First-principles data

Formula  Space group  System  Functional  Remark  Result  expt.
BaNiTeO6  P312  -  r2SCAN+rVV10  -  formation energy -1.69 eV per atom  -
BaMoF6  Fm-3m  -  r2SCAN+U  the magnetic order is undecided  largest atomic moment 1.10 μB; magnetisation 0.00 T; lead of parallel spins over the best other order 0.0 meV per magnetic atom  -
RbGdSe2  R-3m  -  r²SCAN  -  bulk modulus 38 GPa  -
half-Heusler LiAlSi  -  -  PBE  -  calculated least direct gap 1.87 eV  -
Cs2NaIrF6  R-3m  -  r²SCAN  -  electronic permittivity by r2SCAN 2.46  -
Cs3CoFeO5  Pm  -  HSE06  -  band gap by HSE06 2.32 eV  -
HfMoO5  C2/c  -  PBE  -  net magnetic moment 0.00 μB per atom  -
Co2Nb4O13  C2/m  -  PET-OMAD, Reuss's bound at 300 K (on a structure that the potential relaxed and DFT didn't)  -  Reuss bulk modulus at 300 K by a learned potential 171 GPa  -
La2NiO4  P4/nmm  -  r2SCAN+U  -  density 6.70 g/cm³; energy above competing phases 28 meV/atom  La2NiO4 (Fmmm): density 7.02 g/cm³ (powder, 298 K, from literature cell parameters, X-ray density)
LuHfAsSe  R3m  -  r²SCAN  -  volume 21.2 Å³ per atom  -
ZnFe2O4  R-3m  -  r2SCAN+U  -  net magnetic moment 0.00 μB per atom  -
Pd2ZnAl2(10-10) slab  P-3m1  -  r²SCAN  -  surface energy 1.36 J/m²  -
K3Pd4F13  I4/mmm  -  r²SCAN  -  density 4.59 g/cm³; energy above competing phases 74 meV/atom; cohesive energy 3.45 eV/atom  -
Nb3As  Pm-3n  spin-unpolarized  r²SCAN  -  formation energy -0.43 eV per atom  -
Rb2K2BaAs2  Pnma  -  r2SCAN+rVV10  -  density 3.07 g/cm³; energy above competing phases 41 meV/atom; cohesive energy 2.34 eV/atom; states at Fermi level 0.06 per eV per atom  -
Si4C12ClF15  P3  -  r2SCAN+rVV10  -  calculated least direct gap 0.11 eV  -